Calculated properties

Within HSE06 ΔSCF, a Ge atom (bonded to 3 Si at 2.40 to 2.48 Å; 2.0 Å from the defect's centre; 7.4 Å into the Si0.75Ge0.25 from the Si0.75Ge0.25/SiO2 interface at the channel's lower face) at a Si vacancy (charge -1; spin moment 1 μB; 7.3 Å into the Si0.75Ge0.25 from the Si0.75Ge0.25/SiO2 interface at the channel's upper face) in a stack of HfO₂/SiO₂ on s-Si₀.₇₅Ge₀.₂₅(001) (pseudomorphic to Si) (remark: atoms' shifts narrowly missed their lab check; one small model of the interface; the alloy is an ordered stand-in; the mean of any spin-split line) is found to have a Ge 2p core-level shift relative to the mean binding energy inside defect-free Si₀.₇₅Ge₀.₂₅ of -0.97 eV.

Within HISS, Mg on Si's site next to P on C's site in 4H-SiC (space group P63mc) (on the quasi-cubic site of C and the quasi-cubic site of Si, net spin 1 μB at charge 0 and 0 μB at charge -1) (remark: such values missed their lab check) is found to have a photon energy of vertical emission on electron capture at charge 0, if radiative of 2.05 eV, an optical ionization energy (vertical) for electron detrapping from charge -1 of 3.01 eV, a vertical emission energy for radiative hole capture at charge state -1 of 0.67 eV and a vertical photoionization energy for hole emission from charge state 0 of 1.63 eV.

A nearest-neighbor Ti(Si)–P(Si) pair in β-silicon nitride (charge 0, spin 1/2, about C1 symmetry, nucleus: Si with 4 N at 1.67 to 1.74 Å, 2.98 Å from the atom with the most spin) was studied in PBEsol on HSE06 geometries (remark: the isotropic part lacks core polarization), where its isotropic HFCC of ²⁹Si equals -33.5 MHz and its silicon-29 dipolar hyperfine coupling constant (A∥ − A_iso)/2 equals -1.81 MHz.

An N atom (bonded to 2 C and Si; one of 2 alike) of intact adsorbed SiH2(NEt2)2 on bare Ir(111) (coverage 0.63 per nm²) was studied in r2SCAN ΔSCF on r2SCAN+rVV10 geometries (remark: not checked against measurements; at best metastable, as a reacted form is lower), where its core-level N 1s binding-energy shift (relative to N bonded to 2 C and Si in gaseous SiH2(NEt2)2, after adding the adsorbate-free surface's work function) equals 0.00 eV, its initial-state part of the N 1s shift (relative to N bonded to 2 C and Si in gaseous SiH2(NEt2)2, after adding the adsorbate-free surface's work function) equals 2.00 eV and its final-state (screening) part of the N 1s shift (relative to N bonded to 2 C and Si in gaseous SiH2(NEt2)2, after adding the adsorbate-free surface's work function) equals -2.00 eV.

Within ωB97M-V/C-PCM//B3LYP-D4, the aqueous cleavage of the Hf-O bond of HfF3-OHf(OH)3 (a cluster model of HfO2) by H3PO4 (3 further explicit waters, etchant at 1 mol/L, a path on which the metal first binds the new group) (remark: this method missed its lab check; the change with temperature is unreliable; the metal has fewer neighbors than in many solids, so may react far more easily than its film; the metal may hold too few waters; ωB97M-V's barriers on metals are below measured ones; forms with a further bridge, which can be much lower, were left out) is found to have a decadic logarithm of the Eyring–Polanyi rate per bond in s⁻¹ at 80 °C with etchant at 1 mol dm⁻³ of 3.5 and a decadic logarithm of the Eyring–Polanyi rate per bond in s⁻¹ at 160 °C with etchant at 1 mol dm⁻³ of 5.1.

Within PBE0-D3(BJ)/SMD//B3LYP-D4, the aqueous oxidation of the Si-Si bond of SiH(OSiH3)2-SiH3 (a cluster model of silicon's native oxide) by H2SO5 (3 further explicit waters, etchant at 1 mol/L, its parts already together, one-step oxidation) (remark: this method missed its lab check; the change with temperature is unreliable) is found to have a log10(k_Eyring/s⁻¹) per bond at 80 °C with 1 mol/L pre-associated etchant of -2.7 and a log10(k_Eyring/s⁻¹) per bond at 130 °C with 1 mol/L pre-associated etchant of -2.0.

cubic BN (F-43m) with Sn on 6.25% of the B sites (5.3×10²¹ cm⁻³) (periodic array of neutral dopants, at the undoped r2SCAN lattice, no spin-orbit coupling) was studied in LAK on r2SCAN geometries (remark: the same calculation in HSE06 missed its lab check; the Fermi level is uncertain), where its Fermi level position with respect to the valence band edge (E_F − E_v) equals 6.010 eV.

Within r2SCAN, a Ga atom (bonded to 4 O and 1 H; to 4 O without the defect; 1.64 Å from the defect) at an O vacancy holding two H (charge 0; as two H on metals; the missing O was bonded to 2 Ga and 1 Zn; nearest metals Ga at 1.6 Å, Ga at 2.1 Å, Zn at 2.1 Å, Ga at 3.2 Å and In at 3.5 Å) in a-In–Ga–Zn–O with cation ratio In:Ga:Zn = 10:1:1 (remark: such values missed their lab check; a learned potential made the glass; includes a lasting rearrangement of the glass) is found to have a NQCC C_Q for Ga-71 of -11.1 MHz and a quadrupolar asymmetry parameter η_Q of 0.31.

Within RPBE ΔSCF on r2SCAN+rVV10 geometries, a C atom (bonded to H and 2 C, and to W of the surface; one of 2 alike) of intact adsorbed PhSH on adsorbate-free W(110) (coverage 0.88 per nm²) (remark: not checked against measurements; at best metastable, as a reacted form is lower) is found to have a core-level C 1s binding-energy shift (relative to C bonded to H and 2 C in gaseous PhSH, C-C 1.39 Å, the higher in binding energy of 2 such, after adding the adsorbate-free surface's work function) of -1.60 eV.

Within PBEsol ΔSCF on r2SCAN+rVV10 geometries, a C atom (bonded to 3 H and O; one of 3 alike) of intact adsorbed Si(nPr)(OMe)3 on bare (100) face of TiN (coverage 0.56 per nm²) (remark: not checked against measurements; the hole is probably overscreened in this small cell) is found to have a core-level C 1s binding-energy shift (relative to C bonded to 3 H and O in gaseous Si(nPr)(OMe)3, a mean over 3 such atoms, after adding the adsorbate-free surface's work function) of -1.86 eV.

a capacitor at V = 0 (film: wurtzite GaN (0001), both electrodes: VN (111) with V termination) (8 cation planes thick, rock-salt VN strained to fit the film, single domain) was studied in r2SCAN+rVV10 (remark: not checked against measurements; an interface reacted; carriers spilled into the film in r2SCAN+rVV10, so barriers and fields reflect a pinned band edge, not the interface), where its bulk-normalized out-of-plane polarization at the film's midplane equals 104 %.

The ligand transfer F* + Zn(C2H5)2 → C2H5* + ZnF(C2H5), which hands C2H5 to a top Al atom (originally bonded to 5 F) on α-AlF₃(011̄2), five-coordinated site (1.92 nm² cell) was studied in rev-vdW-DF2//r2SCAN+rVV10 (remark: not checked against measurements), where its initial-state adsorption energy E_ads (negative values indicate binding) equals -0.98 eV, its reaction energy to the adsorbed products, referenced to the separated reactants, excluding desorption equals -0.36 eV and its overall reaction energy for the lowest-energy surface structure found, separated reactants to separated products equals 1.26 eV.